First-principles data

compound  space group  system  theory  remark  result
NbWCo6  P-6m2, No. 187  neutral C interstitial (C_i), 24 atoms/cell  r²SCAN  -  density of states within about 0.4 eV of the Fermi energy 0.610 states/eV per atom; spin polarisation near the Fermi level -6.85 %; total spin moment m_s of the cell 7.483 μB; maximum local spin moment 0.686 μB
Sn2Si5C4Ge3  Cm, No. 8  -  PBEsol  -  density of states within about 0.4 eV of the Fermi energy 0.159 states/eV per atom; G_VRH 61.94 GPa; Hill-averaged Young's modulus 158.5 GPa; Hill-averaged Poisson ratio 0.279; empirical-model Hv 9.352 GPa
PdTl2F5  P4/mmm, No. 123  -  MS2  doubtful: the k-mesh, or the interpolation on it, may be too coarse  density of states within about 0.4 eV of the Fermi energy 0.096 states/eV per atom
WSi  P4/nmm  Bi substituting for Si, 1 in 16  PBEsol  -  density of states within about 0.4 eV of the Fermi energy 0.293 states/eV per atom
Ag2Cu  P-3m1, No. 164  Au at the Ag position (AuAg) (site 2 of 3), site fraction 1/24  BEEF-vdW  -  density of states within about 0.4 eV of the Fermi energy 0.277 states/eV per atom
rock-salt LuBi  Fm-3m  Si substituting for Bi, 25% Si  PBEsol  -  density of states within about 0.4 eV of the Fermi energy 0.362 states/eV per atom
Hf3ZrPd2  P4mm  neutral Zr-on-Hf antisite (next to 9 Hf and 5 Pd), 24-atom cell  vdW-DF3-opt2  -  density of states within about 0.4 eV of the Fermi energy 0.674 states/eV per atom
Sr3Si5  P31m  neutral He interstitial, 24-atom cell  PBEsol  -  density of states within about 0.4 eV of the Fermi energy 0.304 states/eV per atom
rock-salt scandium monoselenide  -  Nb at the Sc position (NbSc), site fraction 1/16  r2SCAN+SOC  -  density of states within about 0.4 eV of the Fermi energy 0.595 states/eV per atom
ScPd5In2  I4/mmm, No. 139  -  r2SCAN+SOC  -  density of states within about 0.4 eV of the Fermi energy 0.310 states/eV per atom
Zn3Ga2Ge3N8  Cmm2, No. 35  Pb at the Ga position (PbGa) (site 1 of 2), site fraction 1/4  HSE06  -  density of states within about 0.4 eV of the Fermi energy 0.061 states/eV per atom
Ni2Zr3Ge4  C2/m, No. 12  -  LDA  -  density of states within about 0.4 eV of the Fermi energy 0.511 states/eV per atom
In3BN4  P-43m, No. 215  Be at the B position (BeB), site fraction 1/8  PBEsol  -  density of states within about 0.4 eV of the Fermi energy 0.251 states/eV per atom
Nb2MnSi2  P4/mbm, No. 127  Sb at the Si position (SbSi), site fraction 1/12  r2SCAN+rVV10  not the ground state  density of states within about 0.4 eV of the Fermi energy 0.448 states/eV per atom; spin polarisation near the Fermi level 28.68 %; total spin moment m_s of the cell 18.84 μB; maximum local spin moment 3.522 μB
Ta4Cr2C3  P3m1  -  HSE06  -  density of states within about 0.4 eV of the Fermi energy 0.292 states/eV per atom
Ni8In2Bi  P4/mmm, No. 123  neutral Ni vacancy (VNi) (site 3 of 3), 44 atoms/cell  r2SCAN+rVV10  -  density of states within about 0.4 eV of the Fermi energy 0.919 states/eV per atom
Pd2AuSn4  C2/m, No. 12  -  r2SCAN+SOC  -  density of states within about 0.4 eV of the Fermi energy 0.348 states/eV per atom
Ge2Si3C2  Cm, No. 8  neutral Ge vacancy (VGe) (site 3 of 4), 42 atoms/cell  AM05  -  density of states within about 0.4 eV of the Fermi energy 0.226 states/eV per atom
Ba2CaTaO6  C2/m  -  PBEsol  -  density of states within about 0.4 eV of the Fermi energy 0.889 states/eV per atom
HfPt3Se5Te3  P3m1, No. 156  -  EV93  -  density of states within about 0.4 eV of the Fermi energy 0.289 states/eV per atom
6R-TaS2  R3m  F substituting for S (site 4 of 4), 1 in 16  HSE06+D3(BJ)  -  density of states within about 0.4 eV of the Fermi energy 0.370 states/eV per atom
lanthanum monosilicide  P2_1/m, No. 11  -  r²SCAN  -  density of states within about 0.4 eV of the Fermi energy 0.769 states/eV per atom
Mg3Sc12Zr  P4/mmm  Hf substituting for Sc (site 2 of 5), 1 in 24  HSE06  -  density of states within about 0.4 eV of the Fermi energy 1.013 states/eV per atom
Co2FeAl  Fm-3m  Ag substituting for Co, 25% Ag  PBEsol  -  density of states within about 0.4 eV of the Fermi energy 0.721 states/eV per atom; spin polarisation near the Fermi level -47.39 %; total spin moment m_s of the cell 9.156 μB; maximum local spin moment 2.721 μB
IrCo6Ni5  Cmmm, No. 65  -  LDA  -  density of states within about 0.4 eV of the Fermi energy 1.351 states/eV per atom; spin polarisation near the Fermi level -46.69 %; maximum local spin moment 1.602 μB
Ga3Al3P5Sb  P3m1, No. 156  -  PBEsol  -  density of states within about 0.4 eV of the Fermi energy 0.089 states/eV per atom
SrPtZn  P-6m2, No. 187  -  r²SCAN  -  density of states within about 0.4 eV of the Fermi energy 0.369 states/eV per atom
Cr3Au5  Cmmm, No. 65  -  v2-sregTM  not the ground state  density of states within about 0.4 eV of the Fermi energy 0.744 states/eV per atom; spin polarisation near the Fermi level 45.48 %; maximum local spin moment 3.769 μB
HfV8Mo3  P3m1, No. 156  neutral Mo vacancy (Vac_Mo) (next to 4 Mo and 12 V), 36 atoms/cell  r2SCAN+SOC  -  density of states within about 0.4 eV of the Fermi energy 1.019 states/eV per atom
La2AuAl7  P4mm, No. 99  Si at the Al position (SiAl) (site 2 of 5), site fraction 1/28  HSE06  -  density of states within about 0.4 eV of the Fermi energy 0.333 states/eV per atom
La2SbTe3  P4/nmm, No. 129  P at the Te position (PTe) (site 1 of 3), 16.7% P doping  HSE06  -  density of states within about 0.4 eV of the Fermi energy 0.141 states/eV per atom
Ti3Cu4Ge2  P31m  neutral Ge-on-Cu antisite (12-fold site), 27-atom cell  LDA  -  density of states within about 0.4 eV of the Fermi energy 0.608 states/eV per atom